- O-vacancy–S complex near the interface of HfO2 on SiO2 on Si(001), in amorphous SiO2, 0.1 Å from interface 1, where the upper (001) face of Si meets SiO2: HSE (remark: one site in one model; includes a wider rearrangement of the stack; not checked against measurements) E_bind of S (isolated-atom reference, positive = stable against loss of the atom), same charge 0 with and without the atom 3.71 eV, binding energy relative to an isolated S atom with the Fermi level at the Si valence band maximum (positive = bound) 3.71 eV, energy required to remove S as a free atom with E_F at the center of the Si bandgap 3.71 eV, energy gained on binding a free sulfur atom when the Fermi level lies at the conduction band minimum of silicon 3.71 eV